{"formula": "Pb2FeOsO6", "sg": "I4/m", "xc": "r2SCAN+U", "volume [Å³/atom]": 12.4}
{"formula": "Sr8Cu4Mn3O20", "sg": "P4/mmm", "xc": "r2SCAN+rVV10", "volume [Å³/atom]": 12.5}
{"formula": "LaZnSi", "sg": "P-6m2", "xc": "DFT (r2SCAN)", "magnetic moment [μB/atom]": 0.00}
{"formula": "Ti5As6", "sg": "C2/m", "xc": "DFT (r2SCAN)", "magnetic moment [μB/atom]": 0.00}
{"formula": "NiTcO3", "sg": "R-3", "xc": "r2SCAN+U", "density [g/cm³]": 6.34, "energy above competing phases [meV/atom]": 74}
{"formula": "DyPtAuIn", "sg": "F-43m", "xc": "DFT (PBE)", "density [g/cm³]": 13.51, "energy above competing phases [meV/atom]": 47, "states at Fermi level [per eV per atom]": 0.47}
{"formula": "NaNiRuO4", "sg": "Imma", "xc": "r2SCAN+U", "largest atomic moment [μB]": 1.58, "magnetisation [T]": 0.14, "size of the spin polarisation at Fermi level [%]": 100, "lead of parallel spins over the best other order [meV per magnetic atom]": -139}
{"formula": "Li2ZnIn2S5", "sg": "P-1", "xc": "DFT (r2SCAN)", "formation energy [eV/atom]": -0.99}
{"formula": "Mn3AsS2", "sg": "Cmcm", "xc": "DFT (r2SCAN)", "magnetic moment [μB/atom]": 0.00}
{"formula": "PtBe2", "sg": "Cmcm", "xc": "DFT (r2SCAN)", "volume [Å³/atom]": 10.6}
{"formula": "Tl5AsS4", "sg": "Cm", "xc": "r2SCAN+rVV10", "density [g/cm³]": 7.01, "energy above competing phases [meV/atom]": 41, "cohesive energy [eV/atom]": 3.07}
{"formula": "Rb2Pb(SeO4)2", "sg": "R-3m", "xc": "hybrid DFT (HSE06)", "calculated least direct gap [eV]": 5.68}
{"formula": "MgZr2Tl", "sg": "Fm-3m", "xc": "DFT (r2SCAN)", "density [g/cm³]": 7.72, "cohesive energy [eV/atom]": 3.79, "states at Fermi level [per eV per atom]": 0.92}
{"formula": "Rb3Ag3Bi2", "sg": "R-3m", "xc": "hybrid DFT (HSE06)", "calculated least direct gap [eV]": 1.80}
{"formula": "BaLaFeTiO6", "sg": "F-43m", "xc": "r2SCAN+U", "density [g/cm³]": 6.34, "energy above competing phases [meV/atom]": 51}
{"formula": "Cu2B2O5", "sg": "P-1", "xc": "hybrid DFT (HSE06)", "calculated least direct gap [eV]": 4.07}
{"formula": "Ti5P3", "sg": "P63/mcm", "xc": "DFT (r2SCAN)", "remark": "the magnetic order is undecided", "magnetic moment [μB/atom]": 0.13}
{"formula": "Tl2Cd2Pt3S6", "sg": "R-3m", "xc": "r2SCAN+rVV10", "magnetic moment [μB/atom]": 0.00}
{"formula": "cubic vacancy-ordered double perovskite rubidium hexaiodotellurate", "xc": "DFT (PBE)", "density [g/cm³]": 4.14, "energy above competing phases [meV/atom]": 11, "cohesive energy [eV/atom]": 2.09}
{"formula": "Cs4NiO5", "sg": "P-1", "case": "transition: Curie", "xc": "r2SCAN+U fit to orders", "Curie-Weiss temperature by the fit to orders [K]": 13}
{"formula": "BaCrCl4", "sg": "I4/mcm", "case": "double counting: following, kelvin: 600", "xc": "PBEsol+DMFT at 600 K", "magnetic ions' share of the states at the poorer edge of the gap by DMFT, taken as 0 if there is no gap or a wide band sets it [%]": 77, "mean lasting moment of the Cr atoms by DMFT [μB]": 4.0}
{"formula": "CaLuAgTe3", "sg": "R3m", "xc": "DFT (r2SCAN)", "energy above competing phases [meV/atom]": 35}
{"formula": "Fe3VO6", "sg": "Pna21", "case": "transition: Curie", "xc": "r2SCAN+U fit to orders", "Curie-Weiss temperature by the fit to orders [K]": -1088}
{"formula": "parkerite-type Ni3Bi2Se2", "xc": "DFT (r2SCAN)", "magnetic moment [μB/atom]": 0.00}